DFT results

monoclinic AgPb2BrCl4 (space group C2/m)
functional: r2SCAN + spin-orbit coupling
valence spin splitting: 0.00 meV
valence spin splitting coefficient α: 0.00 eV Å
conduction spin splitting: 0.00 meV
conduction spin splitting coefficient α: 0.00 eV Å

Cu2HgSiSe4 (space group Pmn21)
functional: r2SCAN + spin-orbit coupling
valence spin splitting: 0.00 meV
valence spin splitting coefficient α: 0.16 eV Å
conduction spin splitting: 0.00 meV
conduction spin splitting coefficient α: 0.17 eV Å

orthorhombic C7NBrF4 (space group Pna2_1)
functional: r2SCAN + spin-orbit coupling
valence spin splitting: 10 meV
valence spin splitting coefficient α: 0.09 eV Å
conduction spin splitting: 0.00 meV

stillwellite-type BaBAsO5
functional: r2SCAN + spin-orbit coupling
valence spin splitting: 0.00 meV
conduction spin splitting: 0.00 meV